First-principles data

hexagonal HoAgPb [P6₃mc] was studied in r²SCAN, where its ΔE_f equals -0.50 eV/atom.